Computed values

With r²SCAN+rVV10, we obtain for the etch step (*Ge)GeH3 + *Ge-H → *Ge + *Ge + GeH4(g) (GeH4 leaving, with a neighbour's H; once the site has reacted with 2 H2) on hydrogen-passivated Si0.5Ge0.5(100)-2×1 surface with a single H bonded to every dimer atom (1.22 nm² cell) (remark: may include the relief of strain in an etched pit; one random arrangement of the alloy) a Δμ per cell along the outward normal (final minus initial surface, any gaseous product removed) of -0.02 e Å. Calculations on the etch step (*Si)2(*SiH)Si• + CF4(g) → (*Si)2(*SiH)SiF + CF3(g) (the dangling bond taking F from CF4) on Si(100)-(2×1):H with one H per dimer atom (1.18 nm² cell) with r²SCAN+rVV10 yield a Δμz per cell (TS − initial surface, z pointing out of the surface) of 0.15 e Å, a net charge on the reacting Si atom at the transition state from Hirshfeld population analysis of 0.08 e, a net charge on the reacting C atom at the transition state from Hirshfeld population analysis of 0.33 e, a net charge on the reacting F atom at the transition state from Hirshfeld population analysis of -0.17 e and a Δμ per cell along the outward normal (final minus initial surface, any gaseous product removed) of -0.12 e Å. With r²SCAN+rVV10, we obtain for the reaction N-H* + N-Ga(NH2)2* → (N)2Ga(NH2)* + NH3 (condensation; following N-H* + GaMe3 → N-GaMe2* + CH4 and then N-GaMe2* + NH3 → N-GaMe(NH2)* + CH4 and then N-GaMe(NH2)* + NH3 → N-Ga(NH2)2* + CH4; the grafted Ga is bonded to one N and one NH2 of the surface) on β-Si3N4(0001) with 6.0 NH2 and 6.0 NH per nm² (1.50 nm² cell) a reaction-induced change in the cell's outward surface dipole, with any gaseous byproduct removed, relative to the surface before the step of -0.05 e Å. With r²SCAN+rVV10, we obtain for the etch step *GaF + *NH + HF(g) + HF(g) → *GaF-F + *NH-H + HF(g) (HF splitting its H-F bond over GaF and NH, with a second HF as the proton's relay) on F/H-terminated GaN(10-10) (one F per surface Ga, one H per surface N) (0.99 nm² cell) a Δμ per cell along the outward normal (final minus initial surface, any gaseous product removed) of -0.09 e Å. Calculations on the etch step (*O)SiF3 + HF(g) + H2O(g) → *OH + H2O(g) + SiF4(g) (HF breaking the last Si-O back bond, with H2O as the proton's relay; once the site has reacted with 1 HF) on amorphous SiO2 with 4.1 F per nm² (at the Si that starts bonded to F at 1.56, F at 1.57, F at 1.57 and O at 1.61 Å, whose 1.61 Å bond breaks, 1.45 nm² cell) with r²SCAN+rVV10 (remark: one patch of a glass that a learned potential made; one site of one small amorphous model; the saddle may be that of another motion; the surface is metastable, as it has a lower form) yield a Δμz per cell (TS − initial surface, z pointing out of the surface) of 0.15 e Å. Calculations on the etch step (*N)(*O)2SiF + H2O(g) → (*O)2SiF(OH) + *NH (H2O breaking the Si-N back bond) on amorphous Si2N2O terminated with 1.7 NH2, 3.4 OH and 3.4 NH groups per nm² (at the Si that starts bonded to F at 1.59, O at 1.62, O at 1.62 and N at 1.70 Å, whose 1.70 Å bond breaks, 1.18 nm² cell) with r²SCAN+rVV10 (remark: its edge-sharing tetrahedra may be unusually reactive; one patch of a glass that a learned potential made; one site of one small amorphous model; the path runs on past a lower adduct; the surface is metastable, as it has a lower form) yield an outward supercell dipole with surface-bound products minus that of the starting surface of 0.28 e Å. With r²SCAN+rVV10, we obtain for the etch step (*Ge)2(*GeH)Ge(NH2) + HF(g) → (*Ge)2GeF(NH2) + *GeH2 (HF breaking the Ge-Ge dimer bond) on Ge(100)-(2×1):H with one H per dimer atom (1.28 nm² cell) a Δμz per cell (TS − initial surface, z pointing out of the surface) of -0.15 e Å, a net charge on the reacting F atom at the transition state from Hirshfeld population analysis of -0.19 e, a net charge on the reacting H atom at the transition state from Hirshfeld population analysis of 0.07 e and an outward supercell dipole with surface-bound products minus that of the starting surface of -0.13 e Å. Calculations on the etch step Cl2(g) → Cl (on 1 As) + Cl (on 1 Ga) (Cl2 breaking its Cl-Cl bond) on bare In0.5Ga0.5As(110) (1.46 nm² cell) with r²SCAN+rVV10 (remark: the alloy is an ordered stand-in) yield a Δμz per cell (TS − initial surface, z pointing out of the surface) of -0.41 e Å and an outward supercell dipole with surface-bound products minus that of the starting surface of -0.37 e Å. Calculations on the etch step (*C)CH3 → *CH + CH2(g) (CH2 leaving; once the site has reacted with 2 H2) on diamond(100)-(2×1), with one H on each dimer atom (1.01 nm² cell) with r²SCAN+rVV10 (remark: may include the relief of strain in an etched pit) yield a Δμ per cell along the outward normal (final minus initial surface, any gaseous product removed) of -0.01 e Å.